DFT results

With DFT-r2SCAN, we obtain for InGa4AsBi4 (space group R3m) (remark: metallic, and in good metals electrons carry most of the heat; the lattice part leaves out scattering by electrons, so may be too high) a lowest optical phonon at the zone centre (negative if imaginary) of 21.65 cm⁻¹ and a lattice thermal conductivity across the c axis at 300 K of 3.853 W/(m K).
With DFT (LDA), we obtain for CaZrNb2B8 (space group Immm) a theoretical band gap of 0.0 eV.
With HISS, we obtain for Zn2BiSbO6 (space group R-3) a volume of 13 Å³/atom.
With DFT-HSE06, we obtain for Rb2ScGaBr6 (space group R-3) a theoretical band gap of 3.7 eV.
Calculations on WRuIr2 (space group Ama2) with DFT-r2SCAN yield a formation energy of -0.3 eV/atom.
With PET-OMAD-S (machine-learned potential), we obtain for PtRh (space group R-3m) a bulk modulus of 278 GPa.
With DFT-PBEsol, we obtain for ZrTiAg (space group P4/mmm) an elastic constant C33 of 143.3 GPa, an elastic constant C44 of 71.55 GPa, a Drude plasma energy (mean over directions) of 3.279 eV, a Drude plasma energy (in the basal plane) of 3.082 eV, a Drude plasma energy (along c) of 3.641 eV and a resistivity times mean free path, ρλ (mean over directions) of 16.92 10⁻¹⁶ Ω m².
With HSE06+D3(BJ), we obtain for Mo3SSe4Te (space group Cm) ((100)-plane biaxial strain: -1.2%) a theoretical smallest direct gap of 1.885 eV.
With DFT-PBEsol, we obtain for ScRhTe (space group F-43m) ((001)-plane biaxial strain: +0.75%) an energy relative to the unstrained cell of 1.390 meV/atom and a mean in-plane stress, positive in tension of 1.423 GPa.
Calculations on cadmium diarsenide (space group I4_122) (-0.8% axial strain in the [001] direction) with DFT (LDA) (remark: without LO-TO splitting) yield a highest zone-center phonon of 258 cm-1.
With DFT-HSE06, we obtain for Nb5Mo (space group Cmmm) a volume of 17 Å³/atom.
With PET-MAD-S 1.6+D3(BJ) (machine-learned potential), we obtain for Fr2CuAgTiS4 (space group C222) (-2% axial strain in the [010] direction) a volume of 27 Å³/atom.
With DFT-r2SCAN, we obtain for Cd3SeTe2 (space group Immm) a volume of 26 Å³/atom.
With PET-MAD-S 1.6+D3(BJ) (machine-learned potential), we obtain for In4Se3S (space group R3m) (at 1 GPa) (remark: without LO-TO splitting) a highest zone-center phonon of 281 cm-1.
Calculations on HfPt3B (space group Pm-3m) (keeping the HfRh3B lattice) with DFT-r2SCAN yield a mean distance to the nearest neighbour of 2.218 Å and a mean distance from the Pt site to its 2 nearest neighbours of 2.048 Å.
With optB88-vdW, we obtain for Cu2GaBSe4 (space group I-4) an electron effective mass of 0.12 m_e.
Calculations on TiNiCuAl (space group F-43m) ((001)-plane biaxial strain: -1%) with r2SCAN+rVV10 yield a theoretical band gap of 0.0 eV.
With DFT-PBEsol, we obtain for Sr2CuIn3 (space group Cm) a density of states within about 0.2 eV of the Fermi level of 0.567 states/eV per atom, a shear modulus (Hill average) of 23.18 GPa, a Young's modulus (Hill average) of 59.20 GPa, a Drude plasma energy (mean over directions) of 3.408 eV, a resistivity times mean free path, ρλ (mean over directions) of 19.86 10⁻¹⁶ Ω m² and a Poisson's ratio (Hill average) of 0.277.
With PET-OMAD-S+D3(BJ) (machine-learned potential), we obtain for BaSbAsO6 (space group P312) (remark: without LO-TO splitting) a highest zone-center phonon of 677 cm-1.
With r2SCAN+D4, we obtain for KNa2H3F6 (space group C2/m) (remark: doubtful) a hole mass (harmonic mean over directions) of 2.914 m_e.
Calculations on YGaAl3N5 (space group Imm2) with DFT-PBEsol yield a formation energy of -1.2 eV/atom.
Calculations on TaIr5 (space group Cmmm) (+0.75% biaxial strain in the (001) plane) with DFT-r2SCAN yield a lattice constant a of 3.912 Å, a lattice constant b of 11.73 Å, a lattice constant c of 3.867 Å, a density of 21.37 g/cm³, a mean distance to the nearest neighbour of 2.719 Å and a shortest distance from Ta to its first shell of neighbours of 2.726 Å.
With DFT-r2SCAN, we obtain for NaLi5Cl3Br3 (space group P1) an electron effective mass of 0.47 m_e.
Calculations on BeZnTe2 (space group R3m) with DFT-PBEsol (remark: doubtful: it relaxed to a cell whose proportions differ from the given one's by over 8%) yield a volume of 25 Å³/atom.